fluorine incorporated in place of oxygen in an amorphous oxide of In, Ga and Zn in the atomic ratio 2:1:3 (O site, d(O–Zn) = 1.94, 1.97 Å and d(O–In) = 2.12, 2.27 Å in the defect-free cell, EF = E_CBM, chemical potentials from ½F2 and ½O2) was studied in r2SCAN meta-GGA (remark: a learned potential made the glass; not checked against measurements; one site in one model), where its formation energy at charge +1 equals -1.13 eV.
Within RPBE//rev-vdW-DF2, CCHCCHC* on Ni(111) (remark: the same calculation in rev-vdW-DF2 missed its lab check) is found to have a formation energy (reference species: CH4(g), H2(g)) of 8.17 eV.
Within optB88-vdW//rev-vdW-DF2, AlO adsorbed on Ru(0001) (remark: the same calculation in rev-vdW-DF2 missed its lab check) is found to have an E_form (ref. Al(s), H2O(g), H2(g)) of -1.43 eV.
Within optB88-vdW//rev-vdW-DF2, Al(acac)Cl adsorbed on Al-terminated RuAl(100) (acac: acetylacetonate) (remark: the same calculation in rev-vdW-DF2 missed its lab check) is found to have a formation energy (reference states: Al(s), CH4(g), H2O(g), HCl(g), H2(g)) of -0.39 eV.
MoCpCl adsorbed on Mo(110) was studied in optB88-vdW//rev-vdW-DF2 (remark: the same calculation in rev-vdW-DF2 missed its lab check), where its formation energy relative to Mo(s), CH4(g), HCl(g) and H2(g) equals 2.49 eV.
Within RPBE//rev-vdW-DF2, CH3CHCH3 on Si-terminated tetragonal WSi2(112) (remark: the same calculation in rev-vdW-DF2 missed its lab check) is found to have a formation energy (reference species: CH4(g), H2(g)) of 1.62 eV.
Within r2SCAN+rVV10//rev-vdW-DF2, SiH3SiH2* on Ir(111) at an acac precoverage of 3.1 nm⁻² (1.61 nm² cell, acac: acetylacetonate) (remark: the same calculation in rev-vdW-DF2 missed its lab check on clean surfaces; the layer rearranges into a higher form than its reference, and a lower one may exist; the layer has a lower arrangement that the search missed; the search may have missed a lower arrangement of the layer) is found to have a formation energy (reference species: SiH4(g), H2(g)) of -1.69 eV.
Mo(NH3)Cl3 adsorbed on Mo/N-terminated β-Mo2N(001) was studied in optB88-vdW//rev-vdW-DF2 (remark: the same calculation in rev-vdW-DF2 missed its lab check; some starts fell apart, so it may be short-lived), where its formation energy relative to Mo(s), HCl(g), NH3(g) and H2(g) equals -5.91 eV.
Within DD-PBE0, interstitial F in amorphous In-Ga-Zn oxide (In:Ga:Zn = 2:2:1) (at a site where it rests at charge -1 as a fluoride ion, with F bonded to In at 2.18 Å, Ga at 2.22 Å, In at 2.46 Å, Fermi level at the conduction band minimum, against ½F2) (remark: a learned potential made the glass; not checked against measurements; one site in one model) is found to have a formation energy at charge -1 of -3.66 eV.
N on O's site in amorphous In-Zn oxide (In:Zn = 2:1) (at an O site originally bonded to In at 2.10 Å, In at 2.18 Å, In at 2.26 Å, In at 2.26 Å, Fermi level at the conduction band minimum, against ½N2 and ½O2) was studied in r2SCAN meta-GGA (remark: a learned potential made the glass; not checked against measurements, and a related check on crystals missed; a single hole may be bound too weakly; one site in one model), where its formation energy at charge 0 equals 4.85 eV.
SiCl2N(C(CH3)(NCH3))(CH3) adsorbed on Ni/Si-terminated NiSi(010) (axes b < a < c) was studied in r2SCAN+rVV10//rev-vdW-DF2 (remark: the same calculation in rev-vdW-DF2 missed its lab check), where its formation energy with gas-phase CH4, NH3, SiH4, HCl and H2 molecules as reference equals 0.11 eV.
Within r2SCAN meta-GGA, N occupying the oxygen site in underdense a-InGaZnO4 (ρ = 4.75 g cm⁻³) (O site with d(O–Ga) = 1.88 Å, d(O–Zn) = 2.01 Å and d(O–In) = 2.26, 2.45 Å in the defect-free cell, εF at CBM, μ = ½E(N2) and ½E(O2)) (remark: a learned potential made the glass; not checked against measurements, and a related check on crystals missed; one site in one model) is found to have a formation energy at charge +1 of 4.75 eV and a formation energy at charge -1 of 3.46 eV.
V_O defect in the interface region of a-SiO2 on a-InGaZnO4, interface model 2 (1.7 Å from interface 1 in a-SiO2, coordinated by 2 Si, EF at the a-InGaZnO4 VBM, chemical potential referenced to O2 molecules) was studied in HISS (remark: one site in one model; a nearby site is lower; a lower state of another sort isn't counted; includes a wider rearrangement of the stack; not converged with the cell's size; not checked against measurements), where its formation energy of the defect with charge q = +1 equals 3.62 eV.
Within r2SCAN+rVV10//rev-vdW-DF2, (CH3)3CN adsorbed on Si-terminated tetragonal MoSi2(112) precovered with 16.9 Si per nm² (1.24 nm² cell) (remark: the same calculation in rev-vdW-DF2 missed its lab check on clean surfaces; the surface itself rearranges; the layer rearranges into a lower form than its reference) is found to have a formation energy referenced to gas-phase CH4, NH3 and H2 of 1.56 eV and a weakening of adsorption relative to the clean surface (positive if weaker) of -0.50 eV.
Within HISS, nitrogen incorporated in place of oxygen in an amorphous oxide of In, Ga and Zn in the atomic ratio 2:3:1 (O site, d(O–Ga) = 1.81, 1.87 Å and d(O–In) = 2.25 Å in the pristine structure, EF = E_CBM, chemical potentials from ½N2 and ½O2) (remark: a learned potential made the glass; not checked against measurements, and a related check on crystals missed; a single hole may be bound too weakly; one site in one model) is found to have a formation energy at charge 0 of 4.76 eV.
CCHC adsorbed on Rh(111) with a precoverage of 2.0 CN nm⁻² (surface cell area 1.01 nm²) was studied in r2SCAN+rVV10//rev-vdW-DF2 (remark: the same calculation in rev-vdW-DF2 missed its lab check on clean surfaces; the slab's lower magnetic state isn't used), where its formation energy (reference species: CH4(g), H2(g)) equals 4.33 eV and its weakening of adsorption relative to the clean surface (positive if weaker) equals 0.18 eV.
Ga on As's site near the interface of pseudomorphic Al0.25Ga0.75As on GaAs(001) (4.9 Å into the Al0.25Ga0.75As from interface 1, at a site bonded to 1 Al + 3 Ga, Fermi level at the VBM of GaAs, against α-Ga and grey As) was studied in r2SCAN meta-GGA (remark: one site in one model; not converged with the cell's size; not checked against measurements), where its formation energy of the defect with charge q = +2 equals 3.07 eV.
cyclo[C(CH2CH3)(SiCl)CHCHCHCH] on Ru/Si-terminated CsCl-type RuSi(110) was studied in optB88-vdW//rev-vdW-DF2 (remark: the same calculation in rev-vdW-DF2 missed its lab check), where its formation energy relative to CH4(g), SiH4(g), HCl(g) and H2(g) equals 4.55 eV.
Within DD-PBE0, interstitial F in amorphous In-Ga-Zn-O with an In:Ga:Zn atomic ratio of 5:1:6 (fluoride site at q = -1, bond lengths F–Ga 1.98 Å and F–Zn 2.30 Å, EF at the CBM, referenced to ½F2) (remark: a learned potential made the glass; not checked against measurements; one site in one model) is found to have a formation energy at charge -1 of -3.31 eV.
Within optB88-vdW//rev-vdW-DF2, atomic Co adsorbed on Si-terminated CoSi2(111) precovered with 2.7 Co per nm² (1.12 nm² cell) (remark: the same calculation in rev-vdW-DF2 missed its lab check on clean surfaces) is found to have a formation energy with solid elemental Co as reference of 0.07 eV and a weakening of adsorption relative to the clean surface (positive if weaker) of 0.28 eV.
Within HISS, N_O in amorphous In-Zn oxide (In:Zn = 1:5) (oxygen position formerly bound to four zinc atoms at 1.94, 1.96, 1.96 and 2.03 Å, Fermi level at the bottom of the conduction band, relative to half a molecule each of N2 and O2) (remark: a learned potential made the glass; not checked against measurements, and a related check on crystals missed; a single hole may be bound too weakly; one site in one model) is found to have a formation energy at charge 0 of 5.15 eV.
Within rev-vdW-DF2, Ti(N(CH3)2)3Cp(NH) adsorbed on N/Ti-terminated TiN(100) (remark: this method missed its lab check) is found to have a formation energy relative to Ti(s), CH4(g), NH3(g) and H2(g) of 8.07 eV.
SiCl2N(CH3)2 on the Si-terminated C49-TiSi2(021) surface (a < c < b) was studied in r2SCAN+rVV10//rev-vdW-DF2 (remark: the same calculation in rev-vdW-DF2 missed its lab check), where its formation energy with gas-phase CH4, NH3, SiH4, HCl and H2 molecules as reference equals -1.14 eV.
a CN adsorbate on γ-phase TiAl(110) with Al termination was studied in r2SCAN+rVV10//rev-vdW-DF2 (remark: the same calculation in rev-vdW-DF2 missed its lab check; the slab's lower magnetic state isn't used), where its formation energy referenced to gas-phase CH4, NH3 and H2 equals 1.69 eV.